DFT results

- tetragonal AuCu4Zn4 (space group #139), Hg dopant on a Zn site, 1-in-12 replacement: MS-B86bl D(E) averaged from about 0.4 eV below to about 0.4 eV above EF 0.288 states/eV per atom
- monoclinic IrPt4Pd3 (space group #12), neutral antisite Pd on the Ir sublattice, 32-atom supercell: DFT (PBEsol) D(E) averaged from about 0.4 eV below to about 0.4 eV above EF 1.486 states/eV per atom
- Cu5AlP (space group P4/mmm), Se substituting for P, 1 in 4: DFT-LDA D(E) averaged from about 0.4 eV below to about 0.4 eV above EF 0.318 states/eV per atom
- trigonal W2Mo3AlN6 (space group #156), neutral W vacancy defect (site 2 of 2), 48-atom supercell: r²SCAN-L D(E) averaged from about 0.4 eV below to about 0.4 eV above EF 0.525 states/eV per atom
- TiMnFe4 (space group F-43m), Sc substituting for Ti, 1 in 4: AM05 (remark: doubtful) D(E) averaged from about 0.4 eV below to about 0.4 eV above EF 0.907 states/eV per atom, spin polarisation of the electronic states near the Fermi level 17.85 %, total magnetization of the cell 41.34 Bohr magnetons, maximum site-projected spin moment 3.325 Bohr magnetons
- YNiP (space group P63/mmc), neutral P-on-Ni antisite, 36-atom cell: DFT (PBEsol) D(E) averaged from about 0.4 eV below to about 0.4 eV above EF 0.505 states/eV per atom
- ZrPdAg (space group P4/nmm), V substituting for Zr, 1 in 8: DFT-LDA D(E) averaged from about 0.4 eV below to about 0.4 eV above EF 0.605 states/eV per atom
- monoclinic SrWGaO5 (space group #15): r²SCAN+D3(BJ) D(E) averaged from about 0.4 eV below to about 0.4 eV above EF 0.321 states/eV per atom
- Ta4NbCN4 (space group P3m1), neutral Ta-on-Nb antisite, 40-atom cell: DFT (PBEsol) D(E) averaged from about 0.4 eV below to about 0.4 eV above EF 0.312 states/eV per atom
- tetragonal VGa3 (space group #139): DFT (PBEsol) D(E) averaged from about 0.4 eV below to about 0.4 eV above EF 0.338 states/eV per atom
- rhombohedral Ni3CuS8 (space group #148), Zn dopant on a Ni site, 1-in-6 replacement: r2SCAN meta-GGA (remark: doubtful: the cells may be in different spin or electronic states, so their differences needn't come from the stated change) D(E) averaged from about 0.4 eV below to about 0.4 eV above EF 0.270 states/eV per atom
- SrAg4 (space group I4/mmm), neutral Ag vacancy (5-fold site), 25-atom cell: optB86b-vdW D(E) averaged from about 0.4 eV below to about 0.4 eV above EF 0.354 states/eV per atom
- Ca3Cu2O4Cl2 (space group I4/mmm): LAK D(E) averaged from about 0.4 eV below to about 0.4 eV above EF 0.142 states/eV per atom
- orthorhombic Sn5Ge9 (space group #44), Si dopant on a Ge site (site 7 of 9), 1-in-18 replacement: DFT-LDA D(E) averaged from about 0.4 eV below to about 0.4 eV above EF 0.091 states/eV per atom
- cubic ordered Hf0.5Ti0.5Cr2 (space group #216), neutral antisite Hf on the Cr sublattice, 24-atom supercell: HSE06 hybrid DFT D(E) averaged from about 0.4 eV below to about 0.4 eV above EF 0.521 states/eV per atom
- tetragonal Y3Ru2Ni (space group #123): r2SCAN meta-GGA D(E) averaged from about 0.4 eV below to about 0.4 eV above EF 0.485 states/eV per atom
- orthorhombic Ca2Pt4GaSi3 (space group #21), In dopant on a Si site (5-fold site), 1-in-9 replacement: HSE06 hybrid DFT D(E) averaged from about 0.4 eV below to about 0.4 eV above EF 0.339 states/eV per atom
- rhombohedral Ce5Fe2B6 (space group #166), neutral Ce vacancy defect (14-fold site), 52-atom supercell: r²SCAN+rVV10 (remark: doubtful: this method may have relaxed the cell to another structure than the given one) D(E) averaged from about 0.4 eV below to about 0.4 eV above EF 1.054 states/eV per atom
- tetragonal BaPtZn3 (space group #107), neutral Pt vacancy defect, 25-atom supercell: vdW-DF2 D(E) averaged from about 0.4 eV below to about 0.4 eV above EF 0.522 states/eV per atom
- SrPt2In2 (space group P-1), Pb substituting for In (4-fold site), 1 in 12: r2SCAN meta-GGA D(E) averaged from about 0.4 eV below to about 0.4 eV above EF 0.443 states/eV per atom
- monoclinic Ag6Al5 (space group #8), neutral Al vacancy defect (next to 4 Ag and 8 Al), 33-atom supercell: r²SCAN+D4 D(E) averaged from about 0.4 eV below to about 0.4 eV above EF 0.292 states/eV per atom
- orthorhombic Ti3C (space group #71): DFT (PBEsol) D(E) averaged from about 0.4 eV below to about 0.4 eV above EF 0.930 states/eV per atom
- LaIr2GeP (space group P4/nmm), neutral Ir vacancy (5-fold site), 30-atom cell: r2SCAN meta-GGA D(E) averaged from about 0.4 eV below to about 0.4 eV above EF 0.491 states/eV per atom
- orthorhombic Y4CuSn8 (space group #25), Lu dopant on an Y site (site 2 of 4), 1-in-8 replacement: rev-vdW-DF2 (remark: doubtful) D(E) averaged from about 0.4 eV below to about 0.4 eV above EF 0.373 states/eV per atom